Simulation summary

r2SCANh gives cubic PtSbAs [P2$_{1}$3] a computed band gap of 0.52 eV.
hybrid DFT (HSE06) predicts that orthorhombic Be$_{3}$GeS$_{5}$ [C222$_{1}$] (temperature: 300, grain: 20) has a lattice thermal conductivity in its best direction at 300 K by the Boltzmann equation in HSE06 of 25.10 W/(m K), a mean lattice thermal conductivity with one isotope of each element at 300 K by the Boltzmann equation in HSE06 of 25.42 W/(m K), a share of the heat-carrying phonons' scattering that is by four-phonon collisions at 300 K by the Boltzmann equation in HSE06 of 3.0 %, a free path beyond which half of the heat is carried at 300 K by the Boltzmann equation in HSE06 of 195.8 nm, a lattice thermal conductivity along a at 300 K by the Boltzmann equation in HSE06 of 21.94 W/(m K) and a lattice thermal conductivity along b at 300 K by the Boltzmann equation in HSE06 of 24.38 W/(m K).